Relaxed structures from a DFT study of the aqueous equilibrium [VO(H2O)5]²⁺ + C2H3O2⁻ ⇌ [VO(C2H3O2)(H2O)4]⁺ + H2O; ligand, in any protonation state: acetate

They can include metastable forms and fragments. Learned potentials proposed many of the starting structures.

A dissolved species (2 C, 11 H, 7 O and 1 V atoms, charge +1, doublet), relaxed in B3LYP-D4 in a continuum of water:
21
pbc="F F F"
V 1.189 0.238 -0.051
O -0.616 1.007 -0.114
C -1.644 0.781 -0.869
C -2.884 1.561 -0.524
O -1.629 -0.03 -1.818
H -3.196 1.302 0.5
H -2.652 2.637 -0.533
H -3.696 1.344 -1.228
O 1.206 0.828 1.931
O 0.792 -0.82 -1.735
O 0.177 -1.6 0.902
O 2.776 -1.038 0.42
O 2.103 1.38 -0.654
H 1.682 0.272 2.571
H 0.351 1.055 2.336
H 0.953 -1.778 -1.713
H -0.196 -0.66 -1.928
H -0.514 -2.011 0.358
H -0.236 -1.44 1.766
H 3.518 -1.066 -0.207
H 2.515 -1.959 0.591

A dissolved species (2 C, 9 H, 6 O and 1 V atoms, charge +1, doublet), relaxed in B3LYP-D4 in a continuum of water:
18
pbc="F F F"
V 0.573 -0.519 -0.958
O -0.781 -0.235 0.41
C -1.512 0.779 0.767
C -2.502 0.505 1.863
O -1.404 1.907 0.248
H -3.086 1.402 2.101
H -1.959 0.159 2.757
H -3.171 -0.312 1.551
O -0.128 -1.226 -2.176
O 1.149 -2.012 0.288
O 2.559 -0.346 -1.369
O 0.482 1.435 -1.367
H 2.045 -2.388 0.33
H 0.738 -2.101 1.165
H 3.123 -1.138 -1.415
H 2.847 0.253 -2.079
H -0.247 1.842 -0.775
H 1.276 1.996 -1.34

A dissolved species (2 C, 11 H, 7 O and 1 V atoms, charge +1, doublet), relaxed in B3LYP-D4 in a continuum of water:
21
pbc="F F F"
V -0.742 -0.966 0.041
O -0.598 0.968 0.346
C -0.249 1.957 -0.415
C -0.189 3.302 0.255
O 0.032 1.821 -1.624
H -1.147 3.507 0.756
H 0.589 3.275 1.035
H 0.039 4.094 -0.468
O -0.217 -2.983 -0.115
O -0.458 -1.152 2.081
O -0.366 -0.675 -1.93
O 1.563 -0.96 0.104
O -2.302 -1.221 -0.013
H -0.744 -3.528 -0.723
H 0.717 -3.135 -0.339
H -0.091 -0.384 2.552
H 0.014 -1.937 2.41
H 0.342 -1.2 -2.338
H -0.133 0.313 -2.02
H 1.986 -0.382 -0.551
H 1.954 -0.713 0.957

A dissolved species (2 C, 9 H, 6 O and 1 V atoms, charge +1, doublet), relaxed in B3LYP-D4 in a continuum of water:
18
pbc="F F F"
V 1.116 0.021 -0.456
O -0.524 -0.572 0.402
C -1.773 -0.568 0.033
C -2.713 -1.313 0.938
O -2.172 0.015 -0.992
H -2.644 -0.894 1.954
H -2.397 -2.366 0.996
H -3.745 -1.249 0.573
O 1.595 -1.149 -1.391
O -0.022 1.222 -1.578
O 2.493 1.501 -0.598
O 1.925 -0.368 1.369
H 0.241 1.432 -2.49
H 1.346 -0.624 2.107
H 2.705 0.081 1.736
H 3.216 1.656 0.033
H 2.322 2.332 -1.074
H -0.968 0.842 -1.563

A dissolved species with 12 outer waters (2 C, 35 H, 19 O and 1 V atoms, charge +1, doublet), relaxed in B3LYP-D4 in a continuum of water:
57
pbc="F F F"
V 0.771 1.25 -0.289
O -0.821 2.436 -0.031
C -2.018 2.365 -0.491
C -3.06 3.17 0.239
O -2.333 1.651 -1.475
H -3.241 2.687 1.214
H -2.684 4.184 0.439
H -4 3.211 -0.325
O 1.179 1.653 1.68
O -0.065 0.506 -1.993
O -0.513 -0.271 0.628
O 2.144 -0.315 -0.266
O 1.799 2.276 -0.943
H 1.93 1.12 2.054
H 0.421 1.587 2.324
H -0.085 -0.498 -2.116
H -1.011 0.845 -1.986
H -1.115 -0.896 0.155
H -0.285 -0.682 1.49
H 2.768 -0.288 -1.052
H 1.793 -1.246 -0.213
O 1.108 -1.902 -4.895
H 1.395 -0.971 -4.748
H 1.929 -2.403 -5.018
O -0.048 -1.267 3.175
H 0.906 -1.287 3.351
H -0.345 -0.37 3.458
O -0.768 -3.44 1.421
H -1.417 -3.03 0.81
H -0.636 -2.77 2.121
O -4.228 -0.352 -1.288
H -4.856 -0.172 -0.572
H -3.667 0.455 -1.344
O -0.806 1.37 3.456
H -0.721 1.915 4.279
H -1.682 1.567 3.09
O 3.716 -0.131 -2.383
H 3.088 0.175 -3.081
H 4.053 -0.984 -2.697
O 3.3 0.1 2.249
H 3.099 -0.245 1.352
H 3.15 -0.649 2.847
O 1.335 -2.876 -0.219
H 0.625 -3.151 0.42
H 2.038 -3.539 -0.153
O -2.174 -2.046 -0.596
H -2.968 -1.509 -0.836
H -1.655 -2.152 -1.419
O -0.082 -2.077 -2.434
H 0.359 -2.148 -3.317
H 0.525 -2.477 -1.769
O 1.732 0.679 -4.107
H 1.769 1.482 -4.647
H 1.029 0.826 -3.435
O -0.532 2.862 5.713
H -0.384 2.32 6.504
H 0.239 3.45 5.672
